First-principles data

an optimally tuned hybrid (PBE-based) run on ZnIn2GeN4 (space group I-42m, No. 121) finished: tuned short-range exact-exchange mixing parameter = 18.9 %, spread of the WF selected for tuning = 2.14 Å²
an optimally tuned hybrid (PBE-based) run on CuCd3AlTe5 (space group C2221) finished: tuned short-range exact-exchange mixing parameter = 36.7 %, spread of the WF selected for tuning = 3.58 Å²
an optimally tuned hybrid (PBE-based) run on orthorhombic BaCu2S2 finished: tuned short-range exact-exchange mixing parameter = 26.5 %, spread of the WF selected for tuning = 0.68 Å²
an optimally tuned hybrid (PBE-based) run on bismuth tantalate (BiTaO4) (space group P-1, No. 2) finished: tuned short-range exact-exchange mixing parameter = 22.6 %, spread of the WF selected for tuning = 1.16 Å²
an optimally tuned hybrid (PBE-based) run on InTaO3 (space group C2/m) finished: tuned short-range exact-exchange mixing parameter = 45.7 %, spread of the WF selected for tuning = 2.61 Å²
an optimally tuned hybrid (PBE-based) run on AgCu2AsS4 (space group Pmn2_1, No. 31) finished: tuned short-range exact-exchange mixing parameter = 24.9 %, spread of the WF selected for tuning = 0.63 Å²
an optimally tuned hybrid (PBE-based) run on Zn5Se4S (space group R3m) finished: tuned short-range exact-exchange mixing parameter = 36.5 %, spread of the WF selected for tuning = 3.11 Å²
an optimally tuned hybrid (PBE-based) run on BaWN3 (space group P2_1/c, No. 14) finished: tuned short-range exact-exchange mixing parameter = 13.7 %, spread of the WF selected for tuning = 2.47 Å²
an optimally tuned hybrid (PBE-based) run on Cd2Zn2TeSe3 (space group C2, No. 5) finished: tuned short-range exact-exchange mixing parameter = 33.5 %, spread of the WF selected for tuning = 2.96 Å²
an optimally tuned hybrid (PBE-based) run on calcium magnesium tungstate (Ca2MgWO6) (space group P2_1/c, No. 14) finished: tuned short-range exact-exchange mixing parameter = 25.6 %, spread of the WF selected for tuning = 1.15 Å²
an optimally tuned hybrid (PBE-based) run on Sr8Cr7O28(SO4) (space group P1, No. 1) finished: tuned short-range exact-exchange mixing parameter = 36.6 %, spread of the WF selected for tuning = 1.59 Å²
an optimally tuned hybrid (PBE-based) run on chalcopyrite ZnGeP2 (space group I-42d) finished: tuned short-range exact-exchange mixing parameter = 21.4 %, spread of the WF selected for tuning = 2.97 Å²
an optimally tuned hybrid (PBE-based) run on Rb2Ag2HfSe4 (space group C222, No. 21) finished: tuned short-range exact-exchange mixing parameter = 31.7 %, spread of the WF selected for tuning = 2.61 Å²
an optimally tuned hybrid (PBE-based) run on CsK(ClO4)2 (space group R-3m, No. 166) finished: tuned short-range exact-exchange mixing parameter = 45.8 %, spread of the WF selected for tuning = 2.62 Å²
an optimally tuned hybrid (PBE-based) run on Cd7Zn8SnSe8S8 (space group P1, No. 1) finished: tuned short-range exact-exchange mixing parameter = 30.6 %, spread of the WF selected for tuning = 4.93 Å²
an optimally tuned hybrid (PBE-based) run on B3 zinc oxide finished: tuned short-range exact-exchange mixing parameter = 26.5 %, spread of the WF selected for tuning = 0.99 Å²
an optimally tuned hybrid (PBE-based) run on BaGa2B2O7 (space group Cmcm, No. 63) finished: tuned short-range exact-exchange mixing parameter = 28.5 %, spread of the WF selected for tuning = 1.27 Å²
an optimally tuned hybrid (PBE-based) run on Ba2Bi2O5 (space group P2_1/c, No. 14) finished: tuned short-range exact-exchange mixing parameter = 18.7 %, spread of the WF selected for tuning = 1.37 Å²
an optimally tuned hybrid (PBE-based) run on hafnium triselenide (HfSe3) (space group P2_1/m, No. 11) finished: tuned short-range exact-exchange mixing parameter = 28.7 %, spread of the WF selected for tuning = 2.67 Å²
an optimally tuned hybrid (PBE-based) run on Cu2InGaTe4 (space group I-4, No. 82) finished: tuned short-range exact-exchange mixing parameter = 28.1 %, spread of the WF selected for tuning = 8.93 Å²
an optimally tuned hybrid (PBE-based) run on delafossite CuInO2 (space group R-3m) finished: tuned short-range exact-exchange mixing parameter = 26.8 %, spread of the WF selected for tuning = 1.09 Å²
an optimally tuned hybrid (PBE-based) run on scheelite-type YVO4 (space group I41/a) finished: tuned short-range exact-exchange mixing parameter = 21.0 %, spread of the WF selected for tuning = 1.07 Å²
an optimally tuned hybrid (PBE-based) run on germanium disulfide (GeS2) (space group I-42d, No. 122) finished: tuned short-range exact-exchange mixing parameter = 27.8 %, spread of the WF selected for tuning = 1.92 Å²